Q: What does r²SCAN give for tetragonal Ti2Nb4NiRu5 (I4/mmm, tetragonal) (remark: doubtful: the cell and its end members may not have kept one structure)?
A: The E_mix (ref. TiNb2Ru3 and TiNb2Ni3, both P4/mmm) is -9.546 meV/atom.

Task: estimate the r²SCAN result for Ti2Nb4Ni5Ru (I4mm) (remark: doubtful: the cell and its end members may not have kept one structure).
Answer: E_mix (ref. TiNb2Ru3 and TiNb2Ni3, both P4/mmm) -4.649 meV/atom